Computed values

[r²SCAN] monoclinic RuLuO4 in P21/c (remark: elastically unstable): second-order elastic constant C11 = 242 GPa, second-order elastic constant C12 = 123 GPa, second-order elastic constant C13 = 104 GPa, second-order elastic constant C22 = 330 GPa, second-order elastic constant C23 = 115 GPa, second-order elastic constant C33 = 343 GPa
[r²SCAN] BiAsO4 in I41/a: second-order elastic constant C16 = -32.5 GPa